Calculated properties

According to HSE06+rVV10 on r²SCAN+rVV10 geometries, single Cr atom on freestanding 1T-PtS$_{2}$ monolayer with two S vacancies at nearest sites on opposite faces (remark: not checked against measurements; may not be converged; the empty opening is metastable; the highest hop lies on one face, not in the crossing; leaving the opening costs more; a lower state that displaces an atom of the sheet isn't counted) has a penetration barrier through the sheet from the most stable site of 0.04 eV.